formula & symmetry & functional & bulk modulus K [GPa] \\
\hline
P$_{6}$Pt$_{2}$Si & P2$_{1}$/c & r2SCAN meta-GGA & 161 \\
Ga$_{2}$SbSe$_{2}$ & R$\bar{3}$m & r2SCAN+D4 & 26 \\